Simulation summary

r2SCAN run on Ca2Pt4InGe3 [P-4m2] finished: interband ε_2 at 0.5 eV = 82, interband ε_2 at 0.75 eV = 56, interband ε_2 at 1 eV = 36, interband ε_2 at 1.25 eV = 22, interband ε_2 at 1.5 eV = 18, interband ε_2 at 2 eV = 14
r2SCAN run on Zr₂TaZn₆ [#191] finished: interband ε_2 at 3 eV = 12, interband ε_2 at 5 eV = 13
r2SCAN run on La₂Ni₃PdP₄ [#115] finished: interband ε_2 at 3 eV = 11, interband ε_2 at 5 eV = 11
r2SCAN run on Y₂Ni₄GeSb₃ [#115] finished: interband ε_2 at 0.5 eV = 43, interband ε_2 at 0.75 eV = 33, interband ε_2 at 1 eV = 26, interband ε_2 at 1.25 eV = 19, interband ε_2 at 1.5 eV = 15, interband ε_2 at 2 eV = 17
r2SCAN run on CaScAg₂ [#123] finished: interband ε_2 at 3 eV = 5.2, interband ε_2 at 5 eV = 4.6
r2SCAN run on Mg₃Pd₃AgZn₂ [#189] finished: interband ε_2 at 3 eV = 8.5, interband ε_2 at 5 eV = 5.2
r2SCAN run on Ca2Ni3RhGe4 [P-4m2] finished: interband ε_2 at 3 eV = 8.0, interband ε_2 at 5 eV = 7.3
r2SCAN run on CaMg₂AgAu₄ [#166] finished: interband ε_2 at 3 eV = 5.5, interband ε_2 at 5 eV = 3.7
r2SCAN run on La6CoIr2Au [R3] finished: interband ε_2 at 3 eV = 13, interband ε_2 at 5 eV = 6.4
r2SCAN run on Y3Rh9Sn3B2 [P-62m] finished: interband ε_2 at 3 eV = 12, interband ε_2 at 5 eV = 10
r2SCAN run on Sc4Pd5Al [P4/mmm] finished: interband ε_2 at 0.5 eV = 65, interband ε_2 at 0.75 eV = 23, interband ε_2 at 1 eV = 15, interband ε_2 at 1.25 eV = 11, interband ε_2 at 1.5 eV = 9.5, interband ε_2 at 2 eV = 6.8
r2SCAN run on PdGa₄Al [#140] finished: interband ε_2 at 3 eV = 18, interband ε_2 at 5 eV = 5.7
r2SCAN+rVV10 run on AuBi₂As [#160] finished: interband ε_2 at 3 eV = 9.8, interband ε_2 at 5 eV = 3.4
r2SCAN run on ScZr₂Ge₂ [#127] finished: interband ε_2 at 0.5 eV = 43, interband ε_2 at 0.75 eV = 34, interband ε_2 at 1 eV = 33, interband ε_2 at 1.25 eV = 25, interband ε_2 at 1.5 eV = 17, interband ε_2 at 2 eV = 17
r2SCAN run on YPdGe₂ [#166] finished: interband ε_2 at 0.5 eV = 29, interband ε_2 at 0.75 eV = 22, interband ε_2 at 1 eV = 22, interband ε_2 at 1.25 eV = 21, interband ε_2 at 1.5 eV = 18, interband ε_2 at 2 eV = 19
r2SCAN run on HfRh₂Pd [#123] finished: interband ε_2 at 3 eV = 25, interband ε_2 at 5 eV = 10
r2SCAN run on LaNi [#62] finished: interband ε_2 at 0.5 eV = 70, interband ε_2 at 0.75 eV = 42, interband ε_2 at 1 eV = 32, interband ε_2 at 1.25 eV = 31, interband ε_2 at 1.5 eV = 31, interband ε_2 at 2 eV = 25
r2SCAN run on MnRhAl₂ [#123] finished: interband ε_2 at 0.5 eV = 57, interband ε_2 at 0.75 eV = 50, interband ε_2 at 1 eV = 48, interband ε_2 at 1.25 eV = 31, interband ε_2 at 1.5 eV = 22, interband ε_2 at 2 eV = 19
r2SCAN run on Li₃Ac₂InPb₄ [#115] finished: interband ε_2 at 3 eV = 18, interband ε_2 at 5 eV = 5.1
r2SCAN run on YScZn₁₀ [#47] finished: interband ε_2 at 3 eV = 23, interband ε_2 at 5 eV = 7.4
r2SCAN run on Ti₅In₂Si₂ [#64] finished: interband ε_2 at 3 eV = 12, interband ε_2 at 5 eV = 11
r2SCAN+rVV10 run on K3CeSn2Se6 [C2/m] finished: interband ε_2 at 3 eV = 5.8, interband ε_2 at 5 eV = 7.7
r2SCAN run on Mg4Au2In [R-3m] finished: interband ε_2 at 3 eV = 5.1, interband ε_2 at 5 eV = 2.9
r2SCAN run on Sc₅Ru₆Al [#71] finished: interband ε_2 at 0.5 eV = 156, interband ε_2 at 0.75 eV = 61, interband ε_2 at 1 eV = 26, interband ε_2 at 1.25 eV = 13, interband ε_2 at 1.5 eV = 8.5, interband ε_2 at 2 eV = 6.2